Task: estimate the rev-vdW-DF2 result for the reaction Ti(CH3CH(CH3)O)4(NH)* → Ti(CH3CH(CH3)O)3(NH)* + CH3CH(CH3)O* on N/Ti-terminated TiN(100).
Answer: d(Ti–O) at the transition state for the bond being cleaved 3.58 Å, TS imaginary mode frequency with a frozen slab (absolute value) 6 cm^-1, net QTAIM charge on the adsorbate in the transition state -1.51 e and ZPE difference between transition state and initial state -0.02 eV